{"formula": "CdSnAs2", "sg": "P-4m2", "case": "neutral Sn vacancy, 32-atom cell, from the pure elements", "xc": "DFT (PBEsol)", "remark": "doubtful", "defect formation energy [eV]": 2.7}
{"formula": "Fe2PtPdNi4", "sg": "P4/mmm", "case": "neutral Fe-on-Pd antisite defect, 32 atoms per supercell, pure elements as reference", "xc": "DFT (PBEsol)", "defect formation energy [eV]": 0.2}
{"formula": "Sr2Au2Al", "sg": "C2/m", "case": "neutral vacant Al site, 30 atoms per supercell, pure elements as reference", "xc": "SevenNet-0 (machine-learned potential)", "defect formation energy [eV]": 0.7}
{"formula": "Na2CaSnBr6", "sg": "R3", "case": "neutral vacant Na site (site 1 of 2), 30 atoms per supercell, pure elements as reference", "xc": "DFT-LDA", "remark": "doubtful: it includes the strain energy of another functional's geometry", "defect formation energy [eV]": 3.9}
{"formula": "ScTi2Al4", "sg": "I4/mmm", "case": "neutral native Sc interstitial, 28 atoms per supercell, pure elements as reference", "xc": "DFT (r2SCAN)", "defect formation energy [eV]": 2.3}
{"formula": "Sc2NiIn", "sg": "P4/mmm", "case": "neutral native Sc interstitial, 32 atoms per supercell, pure elements as reference", "xc": "DFT (PBEsol)", "defect formation energy [eV]": 3.3}
{"formula": "tetragonal sodium aluminium hydride", "case": "neutral Al-on-Na antisite defect, 60 atoms per supercell, pure elements as reference", "xc": "hybrid DFT (HSE06)", "remark": "doubtful: it includes the strain energy of another functional's geometry", "defect formation energy [eV]": 3.0}
{"formula": "Y2Nb2C3", "sg": "P-1", "case": "neutral vacant C site (next to 2 Nb), 35 atoms per supercell, pure elements as reference", "xc": "hybrid DFT (HSE06)", "remark": "doubtful: it includes the strain energy of another functional's geometry", "defect formation energy [eV]": 1.7}
{"formula": "ScAuOSe", "sg": "P21", "case": "neutral vacant Au site (2-fold site), 32 atoms per supercell, pure elements as reference", "xc": "DFT (r2SCAN)", "defect formation energy [eV]": 0.8}
{"formula": "Zr4AuGaN2", "sg": "P-6m2", "case": "neutral Ga-on-Zr antisite defect (site 1 of 2), 32 atoms per supercell, pure elements as reference", "xc": "DFT (PBEsol)", "defect formation energy [eV]": 3.1}
{"formula": "CoPtZn2", "sg": "P4/mmm", "case": "neutral vacant Pt site, 32 atoms per supercell, pure elements as reference", "xc": "DFT (PBEsol)", "defect formation energy [eV]": 1.8}
{"formula": "CaRhCu4", "sg": "F-43m", "case": "neutral Ca vacancy, 24-atom cell, from the pure elements", "xc": "MACE-MPA-0 (machine-learned potential)", "defect formation energy [eV]": 2.8}
{"formula": "Si7Ge3Sn4", "sg": "P1", "case": "neutral vacant Si site (site 7 of 7), 28 atoms per supercell, pure elements as reference", "xc": "DFT (PBEsol)", "remark": "doubtful: a label or description may not fit the structure that was computed", "defect formation energy [eV]": 0.5}
{"formula": "LaY3O6", "sg": "R3", "case": "neutral vacant La site, 70 atoms per supercell, pure elements as reference", "xc": "hybrid DFT (HSE06)", "defect formation energy [eV]": 13.0}
{"formula": "CdHg4SSe4", "sg": "Imm2", "case": "neutral vacant Se site (site 2 of 4), 30 atoms per supercell, pure elements as reference", "xc": "hybrid DFT (HSE06)", "remark": "doubtful: it includes the strain energy of another functional's geometry", "defect formation energy [eV]": 2.1}
{"formula": "Hf2WGa2", "sg": "P4/mbm", "case": "neutral W-on-Hf antisite defect, 30 atoms per supercell, pure elements as reference", "xc": "optPBE-vdW", "remark": "doubtful: it includes the strain energy of another functional's geometry", "defect formation energy [eV]": 1.1}
{"formula": "Mg3Y3IrPt2", "sg": "P31m", "case": "neutral Mg vacancy, 27-atom cell, from the pure elements", "xc": "r²SCAN+rVV10", "defect formation energy [eV]": 1.8}
{"formula": "MnRh4CuGa2", "sg": "P4/mmm", "case": "neutral Ga-on-Mn antisite, 32-atom cell, from the pure elements", "xc": "DFT (PBEsol)", "remark": "not the ground state", "defect formation energy [eV]": -1.2}
{"formula": "Ti2Ga", "sg": "I4/mmm", "case": "neutral Ti-on-Ga antisite defect, 27-atom host supercell, Ga-rich regime", "xc": "r²SCAN+SOC", "defect formation energy [eV]": 1.8}
{"formula": "CuGeAsTe", "sg": "R3m", "case": "neutral Ge vacancy, 28-atom cell, from the pure elements", "xc": "DFT (r2SCAN)", "defect formation energy [eV]": 0.9}
{"formula": "Au12In3Bi", "sg": "Amm2", "case": "neutral native In interstitial, 32 atoms per supercell, pure elements as reference", "xc": "DFT (r2SCAN)", "remark": "doubtful: the cell, or its vacuum, may be too small for this result", "defect formation energy [eV]": 1.3}
{"formula": "Hf2Zr2SnS10", "sg": "P-1", "case": "neutral vacant S site (next to 2 Hf and 1 Zr), 30 atoms per supercell, pure elements as reference", "xc": "rVV10", "remark": "doubtful", "defect formation energy [eV]": 2.9}
{"formula": "Sn5Ge3Si6", "sg": "P1", "case": "neutral Si vacancy (next to 1 Ge and 3 Si), 28-atom cell, from the pure elements", "xc": "PET-MAD-S 1.6 (machine-learned potential)", "defect formation energy [eV]": 2.0}
{"formula": "Hf4S3Se4Te", "sg": "Pm", "case": "neutral Se-on-S antisite defect (site 3 of 3), 24 atoms per supercell, pure elements as reference", "xc": "r²SCAN+D3(BJ)", "defect formation energy [eV]": 0.5}
{"formula": "In3GaP4", "sg": "R3m", "case": "neutral vacant Ga site (site 1 of 2), 48 atoms per supercell, pure elements as reference", "xc": "SevenNet-l3i5+D3(BJ) (machine-learned potential)", "defect formation energy [eV]": 3.3}
{"formula": "CaP4", "sg": "P21/c", "case": "neutral P vacancy (3-fold site), 30-atom cell, Ca-rich", "xc": "DFT (PBEsol)", "defect formation energy [eV]": 1.0}
{"formula": "SnSSe", "sg": "R3m", "case": "neutral H interstitial, 24-atom cell, from the pure elements", "xc": "r²SCAN+D3(BJ)-ATM", "remark": "doubtful: it includes the strain energy of another functional's geometry", "defect formation energy [eV]": 0.5}
{"formula": "W2MoGe3Si3", "sg": "Cm", "case": "neutral vacant Si site (next to 3 Ge, 2 Mo, 2 Si and 3 W), 27 atoms per supercell, pure elements as reference", "xc": "DFT (r2SCAN)", "defect formation energy [eV]": 2.2}
{"formula": "BaMgSi", "sg": "Pnma", "case": "neutral Mg-on-Ba antisite defect, 24 atoms per supercell, pure elements as reference", "xc": "hybrid DFT (HSE06)", "remark": "doubtful: it includes the strain energy of another functional's geometry", "defect formation energy [eV]": 1.4}
{"formula": "CdHgTe2", "sg": "Pm", "case": "neutral vacant Cd site (site 1 of 3), 24 atoms per supercell, pure elements as reference", "xc": "PET-OMAD-S (machine-learned potential)", "defect formation energy [eV]": 2.2}
{"formula": "PbC2N2S2", "sg": "C2/c", "case": "neutral vacant C site, 28 atoms per supercell, pure elements as reference", "xc": "r²SCAN+rVV10", "defect formation energy [eV]": 1.8}
{"formula": "LiBa4Ta3O12", "sg": "Im-3m", "case": "neutral Li-on-Ta antisite, 40-atom cell, from the pure elements", "xc": "DFT (PBEsol)", "remark": "doubtful", "defect formation energy [eV]": 11.6}